Computed values

PBE0-D3(BJ) on r2SCAN+rVV10 geometries gives the reaction Zr-O + HF → Zr-F + H-O of one molecule with one Zr-O bond in Zr$_2$Al$_2$O$_7$ glass (at one typical 2.28 Å bond of the attacked ZrO8 unit, leaving-group O attached to 2 Al and 2 Zr, its other bonds at 99°, 102° and 135° to this one) (remark: a learned potential made the glass; the molecule falls apart with no barrier; the attacked bond doesn't fully break) a theoretical product-state energy gap of the cell at the Gamma point of 5.80 eV.

HSE06 (partly with r2SCAN force constants) + T-matrix and Boltzmann transport predicts that an interstitial F atom in 4H-SiC (4H, q = -1, without phonon-carrier scattering, isotropic average) (remark: the same calculation in r2SCAN missed its lab check on dopants that give free carriers; the defect's scattering is probably a little low; from a small supercell, whose images affect the defect strongly) has a defect concentration for a 10% reduction in lattice thermal conductivity at 300 K of 1.8e+19 per cm³ and a defect concentration for a 50% reduction in lattice thermal conductivity at 300 K of 2.8e+20 per cm³.

r²SCAN predicts that an O atom (bonded to 3 In; to 3 In and 1 Zn without the defect; 2.76 Å from the defect) at an O vacancy holding two H (charge 0; as two H on metals; the missing O was bonded to 1 In and 2 Zn; nearest metals Zn at 2.2 Å, In at 2.2 Å, Zn at 2.4 Å, In at 2.9 Å and Zn at 3.2 Å) in amorphous In-Ga-Zn oxide (In:Ga:Zn = 2:1:3) (remark: such values missed their lab check; a learned potential made the glass) has an electric quadrupole coupling constant C_Q of the O-17 nucleus of 5.29 MHz and an asymmetry parameter η of the electric field gradient tensor of 0.12.

r2SCAN+rVV10 predicts that a 6-atom W cluster on Al(111) (lowest heaped or upright form) has a shortest W-W bond length in the cluster of 2.42 Å, a closest contact with a surface Al atom of 2.53 Å, a net spin magnetisation of the cluster by Hirshfeld partitioning of 0.0 μB and an E$_{adh}$, frozen free-cluster reference (positive = bound) of 14.64 eV.

r2SCAN+rVV10 predicts that orthorhombic Pca2₁ Hf$_{0.5}$Zr$_{0.5}$O$_2$ ((011) film, equibiaxial strain +1%, one SQS realization, cell contents Hf$_{16}$Zr$_{16}$O$_{64}$) (remark: not checked against measurements) has an a-axis lattice parameter of 5.303 Å, a unit-cell dimension along the b axis of 5.042 Å and a c-axis length of 5.072 Å.

harmonic transition-state theory on rev-vdW-DF2 predicts that the elementary step CH$_2$C(C)O* + * → CH$_2$CO* + C* on Ru(10$\bar{1}$5) (remark: this method missed its lab check on barriers) has a log10 of the rate constant of the forward reaction in s⁻¹ at 200 °C of -1.5, a log10 of the rate constant of the forward reaction in s⁻¹ at 300 °C of 1.2, a log10 of the rate constant of the forward reaction in s⁻¹ at 400 °C of 3.1 and a log10 of the reverse reaction rate per site in s⁻¹ at unit coverages and 300 °C of 5.4.

PBEsol ΔSCF on HSE06 geometries gives a Hf atom (bonded to 6 O at 1.90 to 2.64 Å; 2.5 Å from the defect's centre; 0.8 Å into the monoclinic HfO2 from the interface) at an O vacancy (charge +1; spin moment 1 μB; 2.6 Å into the monoclinic HfO2 from the interface) in a stack of monoclinic HfO$_2$(001)/amorphous SiO$_2$ stack (remark: atoms' shifts narrowly missed their lab check; one small model of the interface; the mean of any spin-split line; includes a move of the unpaired electrons, which photoemission may not show; the frozen core made Hf's shifts 21% too large in test molecules) a Hf 4f CLS vs. the same atom with the defect absent of 0.07 eV.

r2SCAN+rVV10 predicts that a gain peak (mostly the umbrella of CH3 bonded to Si) in the infrared difference spectrum (after less before, reacting groups only, field normal to the surface, 20 cm-1 line width) of the step N-H* + SiMe3(NMe2) → N-SiMe3* + HNMe2 on (101)-oriented alpha-cristobalite SiO$_2$ with 4.9 surface NH$_2$ sites per nm² (lateral cell size 1.6 nm²) (remark: such values missed their lab check in r2SCAN+rVV10; one of several forms of this termination; the product may have lower forms) has a harmonic vibrational wavenumber ν̃ of 1262 1/cm.

r2SCAN-D4//ωB97X-D3(BJ) gives electron-impact ion-pair formation from gas-phase GeF$_2$(OH) yielding GeF$_2$⁺ and OH⁻ (remark: not checked against measurements) a thermochemical threshold E$_{th}$(0 K) of 11.81 eV.

ωB97M-V//ωB97X-D3(BJ) gives gaseous NbF2Cl (name: chlorodifluoroniobium) (remark: a ground state's spin is unsure) a ΔE for anion relaxation from the neutral equilibrium structure of -0.14 eV.

scalar-relativistic Hartree-Fock gives a neutral Mg atom interacting with a neutral V atom in vacuum (ΔE = E$_{pair}$ − ΣE_atom, lowest electronic state identified) (remark: not checked against measurements) a pair potential V(r) at r = 0.45 Å of 825.7 eV, a pair potential V(r) at r = 0.5 Å of 603.9 eV, a pair potential V(r) at r = 0.6 Å of 349.9 eV, a pair potential V(r) at r = 0.7 Å of 223.7 eV, a pair potential V(r) at r = 0.8 Å of 153.1 eV and a pair potential V(r) at r = 0.9 Å of 102.5 eV.

transition-state theory on rev-vdW-DF2//r2SCAN+rVV10 predicts that the reaction N-H* + SiMe3(NHSiMe3) → N-SiMe3* + SiMe3(NH2) (SiMe3(NHSiMe3) = hexamethyldisilazane) on amorphous Si$_3$N$_4$ film surface with NH$_2$ and NH site densities of 4.3 and 4.3 nm⁻², respectively (1.16 nm² periodic slab, gas held at 10 Pa) (remark: this method missed its lab check on sticking probabilities; its edge-sharing tetrahedra may be unusually reactive; one patch of a glass that a learned potential made; the slab has a lower form) has an Arrhenius activation energy referenced to the adsorbed state at 250 °C of 1.56 eV, a log10[k(250 °C)/s⁻¹] for the adsorbed precursor state reacting of -2.9, a log10 of the backward rate constant (s⁻¹) at 250 °C of -4.8 and a log10 of the reactive sticking probability at 250 °C of -15.1.

r2SCAN + T-matrix and Boltzmann transport gives substitutional Mg on the Al site in AlAs (charge state -1, free-carrier scattering neglected, defect concentration 1 × 10²⁰ cm⁻³, T = 300 K, RTA) (remark: this method missed its lab check on dopants that give free carriers; the defect's scattering is probably a little low) a vibrational frequency below which modes carry 50% of the phonon heat flux of 1.9 THz and a phonon mean free path (MFP) at which cumulative κ reaches 50% of the total of 320 nm.

HSE06 on r2SCAN geometries gives an O atom (bonded to 3 In; 3.36 Å from the defect) at interstitial H (charge +1; as a hydroxyl; nearest metals In at 2.5 Å, In at 2.7 Å, In at 2.7 Å, In at 2.7 Å and Zn at 2.7 Å) in a-InGaZnO (In:Ga:Zn = 2:2:1) (remark: such values missed their lab check; a learned potential made the glass; includes a lasting rearrangement of the glass) an electric quadrupole coupling constant C_Q of the O-17 nucleus of 3.20 MHz.

rev-vdW-DF2//r2SCAN+rVV10 predicts that the removal of one surface atom as IrF(g) on Ir(111) slab, initially bare, with F surface coverage of 15.7 atoms per square nanometre (lateral cell area of 0.76 nm²) (remark: not checked against measurements; an upper bound) has a removal energy at the easiest site found, with any ligands taken from the surface of 7.27 eV.

LAK on r2SCAN geometries gives a Ga atom (bonded to 4 O; 3.98 Å from the defect) at an O vacancy (charge +2; the missing O was bonded to 3 Ga; nearest metals Ga at 2.0 Å, Ga at 2.1 Å, Ga at 2.7 Å, Ga at 3.0 Å and Ga at 3.0 Å) in Ga$_2$O$_3$ in the amorphous phase (remark: such values missed their lab check; a learned potential made the glass) a C_Q (e²qQ/h) of ⁷¹Ga of -7.8 MHz.